DFT results

ordered W0.125Mo0.875N in P-6m2, No. 187, +1.6% biaxial strain in the (0001) plane; rev-vdW-DF2; N(E) within ~0.4 eV of EF 0.426 states/eV per atom